First-principles data

Crystal; Case; Method; Remark; Result
A-lanthanum sesquioxide; La-site Zn (Zn_La), charge 0, spin 1/2, about Cs symmetry, nucleus: La with 7 O at 2.32 to 2.84 Å, 5.28 Å from the atom with the most spin, mean of 2 alike; r²SCAN on HSE06 geometries; a lower, rearranged state exists; net spin on the atom (in its Voronoi cell) 0.001 electrons
an O vacancy with added 2 F near the interface of SiO2 on the polar faces of 4H-SiC; 3.1 Å into the amorphous SiO2 from interface 1, the Si face, (0001), of 4H-SiC against SiO2; hybrid DFT (HSE06); "one site in one model; its depth differs with its charge; not checked against measurements"; "binding energy (positive if bound) relative to 2 separate atoms of interstitial F 3.2 Å into the amorphous SiO2 (Fermi level at the VBM of 4H-SiC) 8.77 eV; binding energy (positive if bound) relative to 2 separate atoms of interstitial F 3.2 Å into the amorphous SiO2 (Fermi level at mid-gap of 4H-SiC) 7.23 eV; binding energy (positive if bound) relative to 2 separate atoms of interstitial F 3.2 Å into the amorphous SiO2 (Fermi level at the CBM of 4H-SiC) 4.10 eV"
bare anatase TiO2(001) surface; "etch step *TiCl3 + HCl(g) → *TiCl3-Cl + H (on 1 Cl) (HCl splitting its H-Cl bond; once the site has reacted with 3 HCl), surface unit cell of 1.28 nm²"; r²SCAN+rVV10; "not checked against measurements; the surface is metastable, as it has a lower form"; adsorption energy before reaction (negative if bound) -0.47 eV
additional He atom in a-Ti35Si22N43; in one cell, at the highest saddle of the easiest endless path, with nearby atoms Ti 1.93, Ti 2.21, N 2.25 Å away; DFT (r2SCAN); "a learned potential made the glass; no mode is imaginary here, as the unstable one also moves the host"; "vibrational frequency of He in the fixed host (lowest of three modes) 290 cm⁻¹; vibrational frequency of He in the fixed host (middle of three modes) 457 cm⁻¹; vibrational frequency of He in the fixed host (highest of three modes) 669 cm⁻¹"